DFT results

* Ni2AuInBi (P3m1): SevenNet-0 (machine-learned potential) (remark: without LO-TO splitting) highest Γ-point phonon frequency 169 1/cm